First-principles data

Within ωB97M-V//ωB97X-D3(BJ), the gas-phase ligand exchange SiF4 + GeH4 → SiHF3 + GeH3F (remark: not checked against measurements) is found to have a reaction enthalpy ΔH_r (298 K) of 89.1 kJ mol⁻¹, a Δ_rG(100 °C, 1 bar) of 78.3 kJ mol⁻¹, a Δ_rG(200 °C, 1 bar) of 75.4 kJ mol⁻¹, a Δ_rG(300 °C, 1 bar) of 72.6 kJ mol⁻¹ and a Δ_rG(400 °C, 1 bar) of 69.8 kJ mol⁻¹.
the gas-phase protolysis Cu(P(CH3)3)(acac) + HCOOH → Cu(P(CH3)3)(HCOO) + Hacac (Hacac: acetylacetone (enol), acac: acetylacetonate) was studied in r2SCAN-D4//ωB97X-D3(BJ) (remark: the same calculation in ωB97M-V missed its lab check on transition metals' reaction enthalpies), where its reaction enthalpy ΔH_r (298 K) equals 11.8 kJ mol⁻¹.
Within RPBE//rev-vdW-DF2, the reaction Pt(CH3)2(cod)* → Pt(CH3)2* + cod* on Pt(111) (cod: 1,5-cyclooctadiene) (remark: this method puts whole depositions too far uphill) is found to have a reaction energy with each species adsorbed separately of -0.66 eV.
Within DFT (r2SCAN), the (Mg_Al + N_O) complex in rhombohedral LaAlO3 (charge +4, C1 symmetry, local vibrational mode: the 3rd highest of 4 found about its light atoms, mostly of atoms other than the defect's N and Mg) (remark: its lab check passed, but had no case like this) is found to have a ν_harm(¹⁵N) − ν_harm(¹⁴N) for isotopic substitution of the defect N of -2.8 cm^-1.
the gas-phase dissociative ionization e⁻ + La(NH2)(OiPr)2 → La(NH2)(OiPr)⁺ + OiPr + 2 e⁻ was studied in B2GP-PLYP-D3(BJ)//ωB97X-D3(BJ) (remark: not checked against measurements), where its thermochemical reaction threshold ΔE(0 K) equals 9.55 eV.
The (N_Ge + Sn_Ge) complex in diamond-cubic Ge (total spin moment of 1 μB in the 0 charge state and 0 μB in the -1 charge state) was studied in hybrid DFT (HSE06), where its configuration-coordinate difference ΔQ between the q = 0 and q = -1 equilibrium geometries equals 7.07 amu^½ Å and its peak atomic displacement for the 0/-1 charge-state pair equals 0.94 Å.
Within LAK on r2SCAN geometries, an O atom (bonded to 1 In and 2 Zn; to 1 In and 3 Zn without the defect; 1.47 Å from the defect) at interstitial H (charge +1; as a hydroxyl; nearest metals Zn at 2.4 Å, Zn at 2.4 Å, Zn at 2.5 Å, Zn at 2.5 Å and In at 3.0 Å) in amorphous In-Zn oxide (In:Zn = 1:3) (remark: such values missed their lab check; a learned potential made the glass; includes a lasting rearrangement of the glass) is found to have a nuclear quadrupole coupling constant C_Q of ¹⁷O of -2.56 MHz.
the aqueous cleavage of the Ge-Si bond of Ge(OH)2-Si on an edge of a ten-atom cage cut from silicon and capped with H, as on a (100) face, with Si elsewhere (a cluster model of SiGe) by water (3 additional explicit water molecules, pure water, direct pathway without an adduct) was studied in PBE0-D3(BJ)/SMD//B3LYP-D4 (remark: this method missed its lab check), where its ΔG(separated reactants → reactant complex) at 25 °C equals 2.4 kJ mol⁻¹, its ΔG(INT) relative to isolated reactants (bond cleaved, new group on central atom, T = 25 °C) equals 122.9 kJ mol⁻¹, its relative Gibbs energy of TS2 (hydrogen transfer, 25 °C, separated reactants as zero) equals 123.5 kJ mol⁻¹ and its product-complex free energy at 25 °C, referenced to the free reactants equals 26.0 kJ mol⁻¹.
Within DFT-PBEsol, the band of the umbrella of CH3 bonded to Si (2 modes per cell) at the reacting site before the step O-H* + O-SiMe2(NMe2)* → (O)2SiMe2* + HNMe2 (earlier: SiMe2(NMe2)2 binds at O-H and loses NMe2 as HNMe2) on a-InGaZnO4 terminated by OH at an areal density of 6.9 nm⁻² (1.2 nm² surface cell) (remark: not checked against measurements; one small patch, and a learned potential made the glass) is found to have an IR band intensity per simulation cell (electric field along the surface normal) of 40 km/mol.
Within PBE0-D3(BJ) on r2SCAN+rVV10 geometries, the reaction Si-O + H2S → Si-SH + H-O of one molecule with one Si-O bond in SiOCN (amorphous, 11 at% H, model formula Si40O40N18C10H14) (at one 1.68 Å bond picked for a low product, with the attacked Si bonded to 2 O, 1 N and 1 C, and the leaving O to 2 Si at an angle of 153° to the bond) (remark: not checked against measurements; the glass is a bond-switching model) is found to have an energy of the unreacted molecule adjacent to the bond vs. the isolated molecule and guest-free glass of -0.66 eV.
a single Fe adatom on bare β-Si3N4(0001) (unreacted with the surface) was studied in rev-vdW-DF2 (remark: the same calculation in r2SCAN+rVV10 missed its lab check; the surface is metastable, as it has a lower form), where its energy required to remove the adatom from the surface to vacuum as a free atom equals 4.61 eV.
The removal of one surface atom as CH2(g) on diamond(100)-(2×1), with one H on each dimer atom, after adsorbing 3.0 HF per nm² (1.01 nm² cell) was studied in RPBE//r2SCAN+rVV10 (remark: not checked against measurements; a rebuilt layer, which a real surface needn't reach; an upper bound), where its energy of removal at the most favourable site found, using surface ligands where any are needed equals 5.03 eV.
Within PW6B95-D3(BJ)//ωB97X-D3(BJ), the gas-phase protolysis Ti(N(CH3)2)4 + (CH3)3CNH2 → Ti((CH3)3CNH)(N(CH3)2)3 + HN(CH3)2 (remark: the same calculation in ωB97M-V missed its lab check on activation energies) is found to have a ΔH‡ (298 K, singlet path, vs. separated reactants) of 50.5 kJ mol⁻¹.
diffusion of the pair of substitutional C and a vacancy on N sites along the Σ5 (310)[001] symmetric tilt grain boundary in rock-salt TiN was studied in RPBE (remark: not checked against measurements), where its migration activation energy E_a,m parallel to [001] equals 3.01 eV, its migration activation energy E_a,m parallel to [1-30] equals 3.08 eV, its excess migration barrier over bulk for the easiest direction equals -1.13 eV and its migration barrier in the easiest direction minus the bulk's, plus the segregation energy equals -1.51 eV.
The reaction Sn* + F* + CF3COOH(g) → Sn(CF3COO)* + HF(g) at a top Sn atom (originally bonded to 6 F) on SnF4(001) slab (1.65 nm² supercell) was studied in rev-vdW-DF2//r2SCAN+rVV10 (remark: not checked against measurements), where its ligand uptake energy (negative = exothermic) equals 0.11 eV.
2H-WSe2 (P63/mmc) substitutionally doped with nitrogen to 3.2×10²⁰ cm⁻³ (1% of the selenium sites) (periodically doped bulk layered solid, neutral dopants, cell held at the pristine r2SCAN+rVV10 size and shape, no spin-orbit interaction) was studied in LAK on r2SCAN+rVV10 geometries (remark: not checked against measurements; its carriers are neither clearly free nor bound), where its net magnetisation per impurity atom equals 0.89 Bohr magnetons, its μ(N) equals 0.13 Bohr magnetons and its magnetic moment on the nearest neighbors of N equals 0.06 Bohr magnetons.